Simulation summary

We ran DFT-HSE06 on trigonal SrPbCu2As2 (space group P-3m1) and found that its ΔE_f is -0.50 eV atom⁻¹. We ran DFT-r2SCAN on orthorhombic BeZn4SeTe4 (space group Imm2) (+1.5% (100) biaxial strain) and found that its unit cell dimension a is 4.158 angstrom, its b is 4.259 angstrom, its c lattice constant is 30.15 angstrom, its D_calc is 5.348 g/cm^3, its ⟨d_NN⟩ is 2.559 angstrom and its shortest Zn–X distance (X in the first shell) is 2.504 angstrom. When L12 TiIr3 (space group Pm-3m) is calculated with DFT-r2SCAN, the D_calc is 18.16 g/cm^3, the ⟨d_NN⟩ is 2.723 angstrom, the unit cell dimension a is 3.851 angstrom and the average Ir-site bond length (12 nearest neighbors) is 2.723 angstrom. As measured, it has a = 3.845 Å (AuCu3 type). When KAgHfF6 (space group P312) is calculated with DFT-HSE06, the ΔE_f is -3.14 eV atom⁻¹. When Al5P4As (space group I-4) (at 1 GPa) is calculated with DFT (LDA), the atomic volume is 20.4 Å^3/atom. When tetragonal HfTiAuCu (space group P4mm) is calculated with BEEF-vdW, the atomic volume is 17.2 Å^3/atom. When Sc2NiP (space group Amm2) is calculated with PET-OMat-S (machine-learned potential), the lowest ω_opt(Γ) (< 0 if imaginary) is 158.0 1/cm. We ran mBEEF on orthorhombic TiNb2Pt (space group Ama2) and found that its electronic density of states near the Fermi level (within about 0.2 eV) is 0.634 states/eV per atom. We ran DFT-HSE06 on In3AsSb2 (space group I-4m2) and found that its ΔE_f is -0.25 eV atom⁻¹. We ran DFT-PBEsol on cubic GaAl6BN8 (space group F-43m) (external pressure of 1.5 GPa) (remark: without LO-TO splitting) and found that its highest-frequency Γ mode without LO–TO splitting is 777 1/cm. We ran DFT-PBEsol on TaNb5S6 (space group P-31m) (remark: without LO-TO splitting) and found that its highest-frequency Γ mode without LO–TO splitting is 396 1/cm. We ran DFT-r2SCAN on orthorhombic Y2Co2In (space group Immm) and found that its atomic volume is 20.6 Å^3/atom. We ran BEEF-vdW on rhombohedral ordered Sc0.6Ga0.4N (space group R-3m) and found that its atomic volume is 10.9 Å^3/atom. When tetragonal Hf2VRu (space group P4/mmm) is calculated with PBEsol+SOC (remark: not the ground state), the calculated energy band gap is 0.00 eV. We ran DFT-r2SCAN on rhombohedral Rb3AlGa2Bi3H3 (space group R3) (remark: doubtful) and found that its avg. NN distance (Ga) is 1.632 angstrom. We ran DFT-PBEsol on tetragonal Co2VSi2 (space group I4/mmm) and found that its bulk elastic modulus is 205 GPa. We ran GFN1-xTB (tight binding) on monoclinic AlIn3NP3 (space group Cm) (+3.6% [100]/[010] shear strain) and found that its ΔE vs. the undeformed cell is 2.050 meV atom⁻¹ and its shear stress τ is 0.814 GPa. We ran PET-MAD-S 1.6 (machine-learned potential) on rhombohedral ordered In0.8Ga0.2N (space group R-3m) and found that its G_VRH is 89.89 GPa, its Hill-averaged Young's modulus is 233.9 GPa, its elastic modulus C11 is 330.4 GPa, its elastic modulus C12 is 157.8 GPa, its elastic modulus C13 is 98.34 GPa and its elastic modulus C33 is 391.0 GPa. We ran DFT-HSE06 on KRb2TlCl6 (space group R-3) and found that its bulk elastic modulus is 15 GPa. We ran DFT-r2SCAN on GaSc4N5 (space group Imm2) and found that its atomic volume is 13.8 Å^3/atom. We ran MS-PBEl on orthorhombic TaW2Mo (space group Immm) and found that its electronic density of states near the Fermi level (within about 0.4 eV) is 0.424 states/eV per atom. When LaPtSn (space group P-6m2) (-3.6% biaxial strain in the (11-20) plane, other dimensions held) is calculated with HSEsol, the lowest ω_opt(Γ) (< 0 if imaginary) is 91.81 1/cm. We ran DFT-r2SCAN on tetragonal MgBeGe2P4 (space group I-4) and found that its orientationally averaged electronic relative permittivity ε_r,∞ is 9.219 and its long-wavelength index of refraction (isotropic average) is 3.036. We ran DFT-r2SCAN on tetragonal Sb4AlNAs4 (space group I-4) (+0.5% strain applied along the [110] axis) and found that its electronic density of states near the Fermi level (within about 0.2 eV) is 0.072 states/eV per atom, its ΔE vs. the undeformed cell is 0.072 meV atom⁻¹ and its axial stress under uniaxial loading (tensile positive) is 0.192 GPa. When trigonal Pb4CGe3 (space group P3m1) is calculated with HISS, the lowest ω_opt(Γ) (< 0 if imaginary) is 16.90 1/cm. We ran r2SCAN+D3(BJ)-ATM on monoclinic Lu2Sc2N2O3 (space group Cm) (remark: doubtful: it includes the strain energy of another functional's geometry) and found that its ΔE_f is -2.90 eV atom⁻¹. We ran DFT (LDA) on tetragonal ordered CdSe0.5Te0.5 (space group P-4m2) (-2.25% strain applied along the [001] axis) and found that its atomic volume is 29.6 Å^3/atom. We ran rev-vdW-DF2 on orthorhombic V6Pd2CuAu (space group Amm2) (-3% strain applied along the [001] axis) and found that its electronic density of states near the Fermi level (within about 0.2 eV) is 0.872 states/eV per atom, its ΔE vs. the undeformed cell is 3.431 meV atom⁻¹ and its axial stress under uniaxial loading (tensile positive) is -2.606 GPa. We ran r2SCAN+rVV10 on PbGe8C (space group R3m) and found that its calculated energy band gap is 0.00 eV. We ran DFT-PBEsol on trigonal Ca3Cd2 (space group P-3m1) and found that its lowest ω_opt(Γ) (< 0 if imaginary) is 73.25 1/cm. We ran DFT-PBEsol on orthorhombic GaAl2As3 (space group C222_1) and found that its ΔE_f is -0.39 eV atom⁻¹. When hexagonal NbCoP (space group P-62m) is calculated with MACE-MPA-0 (machine-learned potential) (remark: without LO-TO splitting), the highest-frequency Γ mode without LO–TO splitting is 386 1/cm.